First-principles data

When β-zirconium nitride bromide is calculated with DFT-HSE06, the calculated bandgap energy is 2.4 eV.
We ran DFT-HSE06 on Cu2CaS2 [R3m, No. 160] and found that its enthalpy of formation is -1.0 eV/atom.